Simulation summary

- BaCa3CdTe5 in Cm: PBEsol heat of formation -1.36 eV atom⁻¹
- Li2HgSiS3Se in Cm: SevenNet-0 (machine-learned potential) atomic volume 22.1 Å³/atom
- InGa5Te3Se3 in Cm, uniaxial strain ∥ [010]: +2%: r2SCAN+D3(BJ) maximum first-shell In–neighbour separation r_max 2.825 Å, average Poisson strain -0.598 %
- BaScAgTe3 in Cmcm: r2SCAN atomic volume 31.0 Å³/atom
- H2InI5 in P1: r2SCAN+D3(BJ) (remark: without LO-TO splitting) top zone-centre optical mode 2040 cm^-1
- Zr2InMg in P4/mmm: HSE06 bulk modulus K 79 GPa
- SrAu3Ga2 in P6/mmm: PBEsol electronic density of states near the Fermi level (within about 0.2 eV) 0.439 states/eV per atom, Voigt–Reuss–Hill shear modulus 29.05 GPa, polycrystalline Young's modulus (Hill) 78.69 GPa, elastic stiffness c11 112.4 GPa, elastic stiffness c12 63.48 GPa, elastic stiffness c13 80.06 GPa
- Al4S2TeSe3 in P1: GW (G0W0@HSE06) theoretical band gap 3.80 eV